Calculated properties

formula, symmetry, functional, result
Ti₉ZnGa₂, "P4/mmm, No. 123", r2SCAN meta-GGA, "electrons per atom (filled shells, Ga 4p) 2.8; band centre from the Fermi level (filled shells, Ga 4p) -2.60 eV"
MnCoZn, "P3m1, No. 156", r2SCAN meta-GGA, "electrons per atom (filled shells, Mn 3d) 5.8; band centre from the Fermi level (filled shells, Mn 3d) -2.51 eV; electrons per atom (filled shells, Co 3d) 7.9; band centre from the Fermi level (filled shells, Co 3d) -2.26 eV; electrons per atom (filled shells, Zn 3d) 10; band centre from the Fermi level (filled shells, Zn 3d) -7.45 eV"
LaCo₂Sn₂, "P4/nmm, No. 129", r2SCAN meta-GGA, "electrons per atom (filled shells, Sn 5s) 1.4; band centre from the Fermi level (filled shells, Sn 5s) -7.71 eV; electrons per atom (filled shells, Sn 5p) 3.0; band centre from the Fermi level (filled shells, Sn 5p) -2.82 eV"
Y₈Bi₃SbTe₄, "R-3m, No. 166", r²SCAN+rVV10, "electrons per atom (filled shells, Y 4d) 2.1; electrons per atom (filled shells, Bi 6s) 1.6; band centre from the Fermi level (filled shells, Bi 6s) -11.57 eV; electrons per atom (filled shells, Bi 6p) 3.9; band centre from the Fermi level (filled shells, Bi 6p) -2.97 eV; electrons per atom (filled shells, Sb 5s) 1.5"
NbCo, "Cmcm, No. 63", r2SCAN meta-GGA, "electrons per atom (filled shells, Nb 4d) 4.3; band centre from the Fermi level (filled shells, Nb 4d) -2.77 eV; electrons per atom (filled shells, Co 3d) 7.8; band centre from the Fermi level (filled shells, Co 3d) -2.52 eV"
K₃Bi(PO₄)₂, "P2₁/m, No. 11", r2SCAN meta-GGA, "electrons per atom (filled shells, K 3p) 6.0; band centre from the valence band top (filled shells, K 3p) -11.40 eV; electrons per atom (filled shells, Bi 6s) 1.9; band centre from the valence band top (filled shells, Bi 6s) -7.79 eV; electrons per atom (filled shells, Bi 6p) 1.2; band centre from the valence band top (filled shells, Bi 6p) -4.49 eV"
Mg₄AgGa, "C2/m, No. 12", r2SCAN meta-GGA, "electrons per atom (filled shells, Ag 4d) 9.9; band centre from the Fermi level (filled shells, Ag 4d) -5.56 eV; electrons per atom (filled shells, Ga 4s) 1.7; band centre from the Fermi level (filled shells, Ga 4s) -6.12 eV; electrons per atom (filled shells, Ga 4p) 3.3; band centre from the Fermi level (filled shells, Ga 4p) -2.87 eV"
Mn₅Ga₃Ge₂, "Cmcm, No. 63", r2SCAN meta-GGA, "electrons per atom (filled shells, Mn 3d) 5.7; band centre from the Fermi level (filled shells, Mn 3d) -2.83 eV; electrons per atom (filled shells, Ga 4s) 1.2; band centre from the Fermi level (filled shells, Ga 4s) -6.74 eV; electrons per atom (filled shells, Ga 4p) 2.3; band centre from the Fermi level (filled shells, Ga 4p) -3.64 eV"
SrCa4Ag2, P21/m, r2SCAN meta-GGA, "electrons per atom (filled shells, Ag 4d) 9.9; band centre from the Fermi level (filled shells, Ag 4d) -5.02 eV"
BaPdAg, "P-6m2, No. 187", r2SCAN meta-GGA, "electrons per atom (filled shells, Ba 5p) 6.0; band centre from the Fermi level (filled shells, Ba 5p) -13.67 eV; electrons per atom (filled shells, Pd 4d) 9.7; band centre from the Fermi level (filled shells, Pd 4d) -2.11 eV; electrons per atom (filled shells, Ag 4d) 9.9; band centre from the Fermi level (filled shells, Ag 4d) -4.76 eV"
BaScS2F, P4/mmm, r2SCAN meta-GGA, "electrons per atom (filled shells, Ba 5p) 6.0; band centre from the valence band top (filled shells, Ba 5p) -12.20 eV; electrons per atom (filled shells, Sc 3d) 1.4; band centre from the valence band top (filled shells, Sc 3d) -3.31 eV; electrons per atom (filled shells, S 3p) 5.1; band centre from the valence band top (filled shells, S 3p) -1.79 eV"
Ta₅Al₂Sn, "Fmmm, No. 69", r2SCAN meta-GGA, "electrons per atom (filled shells, Sn 5p) 2.9; band centre from the Fermi level (filled shells, Sn 5p) -3.61 eV"